Simulation summary

According to r2SCAN meta-GGA, orthorhombic perovskite CaMnO₃ has a magnetic moment per atom of 0.00 μB per atom.
At the r²SCAN+rVV10 level, cubic SbO₂ in No. 227 shows a magnetic moment per atom of 0.00 μB per atom.
According to r2SCAN meta-GGA, tetragonal GaGe₆Sb in No. 121 has a magnetic moment per atom of 0.00 μB per atom.
At the r²SCAN+rVV10 level, monoclinic Tl₂MgGeSe₄ in No. 15 shows a magnetic moment per atom of 0.00 μB per atom.
According to r2SCAN meta-GGA, monoclinic SrYMgCoO₆ in No. 7 (remark: the magnetic order is undecided) has a magnetic moment per atom of 0.20 μB per atom.
At the r2SCAN meta-GGA level, orthorhombic SrCdO₂ in No. 62 shows a magnetic moment per atom of 0.00 μB per atom.
According to r²SCAN+rVV10, VSi2N4 in P63/mmc (remark: the magnetic order is undecided) has a magnetic moment per atom of 0.14 μB per atom.
According to r2SCAN meta-GGA, trigonal ScCuZnAsP in No. 156 has a magnetic moment per atom of 0.00 μB per atom.
According to r2SCAN meta-GGA, rhombohedral Lu₃BiIn₄Te₆Se₂ in No. 166 has a magnetic moment per atom of 0.00 μB per atom.
At the r2SCAN meta-GGA level, orthorhombic YBeC₅ in No. 38 shows a magnetic moment per atom of 0.00 μB per atom.
At the r2SCAN meta-GGA level, cubic HfTa₃Nb₄ in No. 229 shows a magnetic moment per atom of 0.00 μB per atom.
At the r²SCAN+rVV10 level, trigonal NdYIn₂O₆ in No. 157 (remark: 4f moments left out) shows a magnetic moment per atom of 0.00 μB per atom.
According to r²SCAN+rVV10, TlAgBi2Se4 in R-3m has a magnetic moment per atom of 0.00 μB per atom.
At the r2SCAN meta-GGA level, orthorhombic YMo₂Si in No. 63 shows a magnetic moment per atom of 0.00 μB per atom.
According to r2SCAN meta-GGA, Mo2Mn3Ge3 in P63/mcm has a magnetic moment per atom of 1.36 μB per atom.
According to r²SCAN+rVV10, monoclinic Pb₇Sb₂F₂₀ in No. 11 has a magnetic moment per atom of 0.00 μB per atom.